First-principles data

r²SCAN+rVV10 gives a surface Cu atom (bonded to 7 Cu, and to C of the adsorbate; 0.1 Å above the adsorbate-free surface's top heavy atom) beside the adsorbed product of the step AlMe3 → AlMe2* + Me* on bare Cu(110) (coverage 0.93 per nm²) (remark: the product may have lower forms) a smallest bonded Cu–Cu distance of 2.41 Å, a longest Cu–Cu bond length of 2.54 Å and a r(Cu_surf–C_ads) of 2.14 Å.